Simulation summary

r2SCAN+rVV10 predicts that an orthorhombic Ti₅MnPt₆(001) slab in Immm, No. 71 (film 11.8 angstroms in thickness) (remark: doubtful) has a magnetization M of 0.56 μB per atom. r2SCAN gives orthorhombic Zr₄Ti₃SnO₁₆ in Pmm2, No. 25 (remark: doubtful) an average electron effective mass of 1.06 m_0. HSEsol gives a tetragonal Ti₄Mo(110) slab in I4/m, No. 87 (film 10.1 angstroms in thickness) a density of states within about 0.2 eV of the Fermi energy of 0.984 states/eV per atom. HSE06+D3(BJ) predicts that I substituting for Se in triclinic Zr₃S₅Se in P1, No. 1 (1 in every 4 substituted) has a calculated max. energy gap near E_F of 1.606 eV and a calculated energy separation between the highest filled and lowest empty states of 0.000 eV. r2SCAN gives the (100) surface of NiAl2 in Immm (7.8 Å film) a workfunction of 4.64 eV. PET-OMat-S (machine-learned potential) predicts that an antifluorite magnesium silicide(311) slab (film 22.9 angstroms in thickness) has a surface energy of 1.11 J m⁻². PET-OMAD-S (machine-learned potential) gives monoclinic Zn₄Ga in C2/m, No. 12 a compression modulus of 76 GPa. PET-OMat-S (machine-learned potential) gives an ilmenite nickel titanate(112̄0) slab in R3̄, No. 148 (film 7.5 angstroms in thickness) (remark: not the ground state) a surface energy of 1.33 J m⁻². PBEsol gives a neutral missing Nb atom (site 1 of 2) in orthorhombic Nb₃CN₂ in Immm, No. 71 (30-atom host supercell, chemical potentials taken from the elemental phases) an energy of formation of 1.86 eV. r2SCAN predicts that neutral Au on the Pd site (site 2 of 3) in monoclinic Pd₅AuAl₆ in P2/m, No. 10 (24-atom host supercell, chemical potentials taken from the elemental phases) has an energy of formation of 1.17 eV. r2SCAN predicts that P substituting for Mg in trirutile MgBi₂O₆ (1 in every 4 substituted) has a length of lattice vector a of 4.908 Å, a cell length c of 9.846 Å, an average bond length at the dopant site (6 nearest neighbors) of 1.959 Å and an atomic volume change ΔΩ/Ω_0 of 3.512 %. vdW-DF2 predicts that Zn substituting for Cu in orthorhombic Cu₂GeS₂Se in Imm2, No. 44 (1 in every 10 substituted) (remark: doubtful: it includes the strain energy of another functional's geometry) has a ΔE_sub of -0.50 eV. MACE-MPA-0 (machine-learned potential) predicts that tetragonal TaNbPd in P4/nmm, No. 129 has a formation enthalpy of -0.28 eV/atom. BEEF-vdW predicts that In substituting for Sn in hexagonal ScAgSn in P6₃mc, No. 186 (1 in every 12 substituted) has a density of states within about 0.4 eV of the Fermi energy of 0.303 states/eV per atom. SOGGA gives the (110) surface of Co3Zn in P4/mmm (5.3 Å film) a magnetization M of 1.25 μB per atom. DD-r2SCANH predicts that a neutral Sb vacancy (site 6 of 6) in InAl5Sb6 in Pm (48-atom cell) has a calculated max. energy gap near E_F of 0.597 eV, a calculated energy separation between the highest filled and lowest empty states of 0.597 eV, a net spin magnetization integrated over the cell of 1 μ_B and a largest atomic spin magnetic moment of 0.089 μ_B. r2SCAN predicts that monoclinic ordered In₀.₂Ga₀.₆Al₀.₂P₀.₈Sb₀.₂ in Pm, No. 6 (remark: doubtful: the gap is so narrow that the bands may be inverted) has an average electron effective mass of 0.13 m_0. r2SCAN+rVV10 predicts that Ag3In in Pmmn has a density of states within about 0.2 eV of the Fermi energy of 0.298 states/eV per atom. PBEsol predicts that the (100) surface of LaCoO3 in Pnma (10.6 Å film) has a density of states within about 0.2 eV of the Fermi energy of 0.621 states/eV per atom, a near-E_F spin polarization of -65.94 % and a largest atomic spin magnetic moment of 1.498 μ_B. HISS+SOC gives the (100) surface of Sr3GeO in Pnma (7.1 Å film) an ionization potential (IP) of 2.01 eV. TM gives triclinic YZrSe₃ in P1̄, No. 2 a density of states within about 0.4 eV of the Fermi energy of 0.469 states/eV per atom. HSE06 predicts that Cl substituting for Se (site 2 of 10) in a sheet of Hf3ZrTiSe10 (1 in 20) (remark: doubtful: a missing or small moment may come from starting with too little spin, or none) has a workfunction of 4.89 eV. PBEsol predicts that Sc substituting for Hf (site 4 of 4) in Hf7TiC8 in C2/m (14.3% Sc) has a density of states within about 0.4 eV of the Fermi energy of 0.200 states/eV per atom. r2SCAN+SOC predicts that orthorhombic Sc₃RuGa₂Al₂Zn in Amm2, No. 38 has a density of states within about 0.4 eV of the Fermi energy of 0.627 states/eV per atom and a formation energy referenced to the P6̄2m phases of Sc₃RuGa₂Al₃ and Sc₃RuGa₂Zn₃ of 0.592 meV per atom. vdW-DF-cx gives monoclinic CsCuAs in C2/m, No. 12 (remark: doubtful: it includes the strain energy of another functional's geometry) a formation enthalpy of -0.27 eV/atom. SevenNet-0 (machine-learned potential) predicts that tetragonal CrPt₂Ni in P4/mmm, No. 123 has a formation enthalpy of -0.22 eV/atom. LDA gives L12 NbRh₃ a density of states within about 0.4 eV of the Fermi energy of 0.642 states/eV per atom. r2SCAN predicts that neutral F at an interstitial site in monoclinic ordered AlP₀.₁₂₅As₀.₃₇₅Sb₀.₅ in C2, No. 5 (32-atom host supercell) has a maximum host-atom displacement Δr_max of 0.352 Å. r2SCAN gives a neutral Fe vacancy (site 1 of 6) in Fe14CoSi in Cmmm (32-atom cell) a density of states within about 0.4 eV of the Fermi energy of 0.560 states/eV per atom, a near-E_F spin polarization of -40.36 %, a net spin magnetization integrated over the cell of 74.37 μ_B and a largest atomic spin magnetic moment of 2.953 μ_B. PBEsol predicts that a (001)-oriented film of FeRh₂Al₈ (slab thickness of about 11 Å, indexed in the ordered cell, Al atoms nearest the surface replaced with In) has an average nearest-neighbor distance of 2.502 Å, a thickness between the outermost atoms of 9.634 Å and a first-neighbor distance from a substitutional site to the film's host atoms of 2.670 Å. r2SCAN predicts that Fe5Ge in P-3m1 has a density of states within about 0.4 eV of the Fermi energy of 0.541 states/eV per atom, a near-E_F spin polarization of -36.71 % and a largest atomic spin magnetic moment of 2.808 μ_B. PBEsol predicts that monoclinic Mg₃Au₂Ag₂ in C2/m, No. 12 has a density of states within about 0.4 eV of the Fermi energy of 0.272 states/eV per atom.